Computed values

We ran r2SCAN on TaNiAu (No. 12) and found that its ratio of absorption cross-section to particle volume for a small sphere suspended in water at wavelengths of 400 to 700 nm is 9.4 μm²/μm³ and its ratio of absorption cross-section to particle volume for a small sphere suspended in water at wavelengths of 700 to 1350 nm is 4.2 μm²/μm³.
When BaIrCuGa2 (P4/mmm) is calculated with r2SCAN, the ratio of absorption cross-section to particle volume for a small sphere suspended in water at wavelengths of 400 to 700 nm is 8.9 μm²/μm³ and the ratio of absorption cross-section to particle volume for a small sphere suspended in water at wavelengths of 700 to 1350 nm is 2.7 μm²/μm³.
When BaZnIn3 (No. 119) is calculated with r2SCAN, the ratio of absorption cross-section to particle volume for a small sphere suspended in water at wavelengths of 400 to 700 nm is 13 μm²/μm³ and the ratio of absorption cross-section to particle volume for a small sphere suspended in water at wavelengths of 700 to 1350 nm is 5.8 μm²/μm³.
When TiPtGa (No. 194) is calculated with r2SCAN, the ratio of absorption cross-section to particle volume for a small sphere suspended in water at wavelengths of 400 to 700 nm is 16 μm²/μm³ and the ratio of absorption cross-section to particle volume for a small sphere suspended in water at wavelengths of 700 to 1350 nm is 4.6 μm²/μm³.
We ran r2SCAN on LaPdAl (P-62m) and found that its ratio of absorption cross-section to particle volume for a small sphere suspended in water at wavelengths of 400 to 700 nm is 19 μm²/μm³ and its ratio of absorption cross-section to particle volume for a small sphere suspended in water at wavelengths of 700 to 1350 nm is 5.7 μm²/μm³.
We ran r2SCAN on Zr6N5 (No. 12) and found that its ratio of absorption cross-section to particle volume for a small sphere suspended in water at wavelengths of 400 to 700 nm is 21 μm²/μm³ and its ratio of absorption cross-section to particle volume for a small sphere suspended in water at wavelengths of 700 to 1350 nm is 3.7 μm²/μm³.
When Mn2AlC (No. 160) is calculated with r2SCAN, the ratio of absorption cross-section to particle volume for a small sphere suspended in water at wavelengths of 400 to 700 nm is 12 μm²/μm³ and the ratio of absorption cross-section to particle volume for a small sphere suspended in water at wavelengths of 700 to 1350 nm is 4.9 μm²/μm³.
We ran r2SCAN on MgIrGa (No. 24) and found that its ratio of absorption cross-section to particle volume for a small sphere suspended in water at wavelengths of 400 to 700 nm is 19 μm²/μm³ and its ratio of absorption cross-section to particle volume for a small sphere suspended in water at wavelengths of 700 to 1350 nm is 5.9 μm²/μm³.
When ZrTa2NbB4 (No. 25) is calculated with r2SCAN, the ratio of absorption cross-section to particle volume for a small sphere suspended in water at wavelengths of 400 to 700 nm is 13 μm²/μm³ and the ratio of absorption cross-section to particle volume for a small sphere suspended in water at wavelengths of 700 to 1350 nm is 4.6 μm²/μm³.
When Sr2Cu3AuGe4 (No. 115) is calculated with r2SCAN, the ratio of absorption cross-section to particle volume for a small sphere suspended in water at wavelengths of 400 to 700 nm is 28 μm²/μm³ and the ratio of absorption cross-section to particle volume for a small sphere suspended in water at wavelengths of 700 to 1350 nm is 4.8 μm²/μm³.
When Ca3Ni2As3 (Cmcm) is calculated with r2SCAN, the ratio of absorption cross-section to particle volume for a small sphere suspended in water at wavelengths of 400 to 700 nm is 16 μm²/μm³ and the ratio of absorption cross-section to particle volume for a small sphere suspended in water at wavelengths of 700 to 1350 nm is 11 μm²/μm³.
When VW2Cr (P4/mmm) is calculated with r2SCAN, the ratio of absorption cross-section to particle volume for a small sphere suspended in water at wavelengths of 400 to 700 nm is 9.7 μm²/μm³ and the ratio of absorption cross-section to particle volume for a small sphere suspended in water at wavelengths of 700 to 1350 nm is 4.2 μm²/μm³.